DFT results

We ran r2SCAN+SOC on the (0001) surface of MgAg3 (P63/mmc) (9.5 Å film) (remark: doubtful: it includes the strain energy of another functional's geometry) and found that its surface formation energy is 0.9 J m⁻².
We ran r2SCAN on a (10-10)-oriented surface of Zr3O (R-3c) (6.5 Å film) and found that its surface formation energy is 1.9 J m⁻².
When a (1 1 0)-oriented surface of Na5BrI4 (I4/mmm) (12.7 Å film) is calculated with HSE06, the electron affinity χ is 1.9 eV.
When a (0 0 1)-oriented surface of orthorhombic CaGeO3 perovskite (7.9 Å film) is calculated with vdW-DF, the electron affinity χ is 4.5 eV.
When MoTaS3Te (Pm) is calculated with HISS, the density of electronic states g(E) within roughly 0.4 eV on either side of the Fermi level is 0.213 states/eV per atom.
We ran HSE06 on Sb substituting for Ge (next to 3 Ge and 1 Sn) in Sn3Ge2 (Cm) (1 in 12) and found that its density of electronic states g(E) within roughly 0.4 eV on either side of the Fermi level is 0.114 states/eV per atom.
When a (1 0 0)-oriented surface of MoNaKO2F4 (P4/nmm) (6.0 Å film) is calculated with BEEF-vdW (remark: doubtful: it includes the strain energy of another functional's geometry), the surface formation energy is 0.3 J m⁻².
We ran PBEsol on As substituting for Se (As_Se) in a sheet of MoNbS3Se (1 in 6) (remark: doubtful) and found that its WF is 5.7 eV.
When a (1 1 1)-oriented surface of cubic Al3Ti (6.8 Å film) is calculated with MS-PBEl (remark: doubtful: it includes the strain energy of another functional's geometry), the surface formation energy is 1.1 J m⁻².
When a (10-11)-oriented surface of LaC8 (P6/mmm) (6.3 Å film) is calculated with MGGAC, the density of electronic states g(E) within roughly 0.2 eV on either side of the Fermi level is 0.150 states/eV per atom.
We ran r2SCAN+D3(BJ)-ATM on a neutral In vacancy (V_In) (next to 4 S) in In5AgS4Se4 (P-42m) (28-atom cell, from the pure elements) and found that its defect formation enthalpy ΔHf is 4.3 eV.
We ran LDA on a (1 0 0)-oriented surface of Sn4AuRb3 (Pmmn) (7.1 Å film) and found that its valence band maximum below the vacuum level is 2.9 eV.
We ran r2SCAN on a (1 1 0)-oriented surface of Cr4W (I4/m) (9.2 Å film) and found that its surface formation energy is 3.7 J m⁻².
When Ag substituting for Ni in SrNi2Ge (P63/mmc) (1 in 16) is calculated with TM, the density of electronic states g(E) within roughly 0.4 eV on either side of the Fermi level is 0.613 states/eV per atom.
When ZnCdMg2Se4 (P3m1) is calculated with r2SCAN+D3(BJ)-ATM, the direction-averaged hole mass mh (harmonic mean) is 0.474 m₀.
We ran r2SCAN on InNi6Mn (P4/mmm) and found that its magnetization M is 0.8 μB/atom.